Simulation summary

formula	space group	case	functional	calculated band-gap energy [eV]	lab value
In3Al2P2As3	Imm2	+4.5% shear strain between [100] and [001]	HSE06	1.38	-
tin monoxide (SnO)	P213	-	SCAN0	3.83	SnO (P4/nmm): band gap 0.7 eV (indirect, optical absorption)
Cd4In6O12Te	I-43m	-	HSE06	2.12	-
Cs4Cu3Ag	Pmm2	+2% biaxial strain in the (001) plane, other dimensions held	HISS	0.00	-
ZnHg3S4	Amm2	-	HISS	1.45	-
Be2Zn3CdSe2Te4	C2	-	PBEsol0	2.65	-
LiNaAg2Se2	P-3m1	-	HSE06	0.93	-
BaSrPtSi	R3m	on the lattice of BaSrPtGe	HSE06	0.00	-